## tetragonal TlSe (I4/mcm, tetragonal)
r²SCAN+rVV10 results
D_calc: 8.32 g cm⁻³
signed distance to the hull of all other phases (positive above): -26 meV atom⁻¹
energy of cohesion: 2.90 eV atom⁻¹
observed: density 8.2 g/cm³ (tetragonal)

## thallium barium tantalum oxide TlBa2TaO6 (Fm-3m, cubic)
r2SCAN meta-GGA results
D_calc: 8.38 g cm⁻³
signed distance to the hull of all other phases (positive above): -35 meV atom⁻¹
energy of cohesion: 5.79 eV atom⁻¹

## hafnium silicide HfSi (Cmcm, orthorhombic)
r2SCAN meta-GGA results
D_calc: 10.17 g cm⁻³
signed distance to the hull of all other phases (positive above): -81 meV atom⁻¹
energy of cohesion: 6.37 eV atom⁻¹
density of states at the Fermi energy: 0.22 per eV per atom
observed: HfSi (Pnma): density 10.28 g/cm³ (X-ray)

## CdGa4As4S (I-4, tetragonal)
r²SCAN+rVV10 results
D_calc: 5.21 g cm⁻³
signed distance to the hull of all other phases (positive above): 88 meV atom⁻¹
energy of cohesion: 3.30 eV atom⁻¹